DFT results

With MVS, we obtain for the (010) surface of magnesium zirconium oxide Mg₂ZrO₄ (space group C2/m) (film thickness 6.6 Å) an electron affinity of 1.44 eV. With HISS+SOC, we obtain for the (112̄0) surface of hafnium sulfide Hf₂S (space group P3̄m1) (film thickness 10.3 Å) a work function of 3.14 eV. With r2SCAN, we obtain for neutral interstitial B (Bᵢ) in calcium copper zinc germanide Ca₂Cu₃ZnGe₄ (space group P4̄m2) (pure-element reservoirs, 30-atom supercell) a formation energy of 2.57 eV. Calculations on HfZrCl4Br4 (space group P2) with HSE06+D3(BJ) yield a calculated band gap of 4.17 eV.